Calculated properties

CdB2O4 [P63, No. 173] by r2SCAN meta-GGA => ΔEf -2.25 eV/atom
silicon–germanium with 30% germanium content, grown at 700 °C and doped with zinc to 10^18.7 atoms/cm³ by r2SCAN (remark: in holes, at the solubility limit) => log₁₀(doping limit/cm⁻³) 15.78
Th2GaAs [P4/mmm], (001) surface by r2SCAN meta-GGA => E_ads(N) with this run's functional -1.44 eV
BiCd2O6P [Cmc21, No. 36] by r2SCAN meta-GGA => cell volume per atom 13.4 Å³/atom
Ga2CoFe [Fm-3m, No. 225], non-spin-polarized by r2SCAN meta-GGA => cell volume per atom 11.5 Å³/atom
SrTh3Ni4 [Pmmn] by r2SCAN+rVV10 => crystal density 9.35 g cm⁻³, E_hull (compound itself excluded from the hull) 68 meV atom⁻¹, atomization energy per atom 5.38 eV/atom, DOS at the Fermi level 0.70 per eV per atom
Pd2Sr2Na [Immm, No. 71] by r2SCAN meta-GGA => total magnetic moment per atom 0.00 Bohr magnetons per atom
Zn3SbI3 [R3m, No. 160], (11-20) face by r2SCAN+rVV10 => E_vac − E_VBM (semilocal DFT) 5.12 eV, electron affinity at the semilocal level 3.45 eV